Calculated properties

compound; space group; case; theory; result
monoclinic hafnium(IV) oxide; P2_1/c; Na replacing Hf, in the q = -3 charge state; PBEsol; "distance between Na and its nearest O neighbour 2.17 Å; spring constant for stretching between sodium and the closest oxygen atom 3.0 eV/Å²; separation of sodium from its 2nd nearest neighbouring oxygen atom 2.19 Å; Na–O stretching force constant for the 2nd nearest O atom 2.6 eV/Å²; d(Na–O) for the 3rd nearest O atom 2.25 Å; spring constant for stretching between sodium and the 3rd closest oxygen atom 1.9 eV/Å²"
beta-Ga2O3; C2/m; Na on Ga's site, octahedral Ga site, charge -2; r2SCAN; "interatomic distance r between Na and its 5th–6th closest O atoms 2.28 Å; radial spring constant between sodium and the 5th to 6th closest oxygen atoms 1.7 eV/Å²"
tetragonal rutile tin(IV) oxide; -; Na replacing Sn, in the q = -3 charge state; r2SCAN; "Na-O bond length (2 nearest O atoms) 2.17 Å; longitudinal force constant ΦL(Na–O) for the 2 O atoms nearest to Na 3.6 eV/Å²; 3rd to 6th shortest Na–O interatomic distance 2.23 Å; spring constant for stretching between sodium and the 3rd to 6th closest oxygen atoms 2.4 eV/Å²"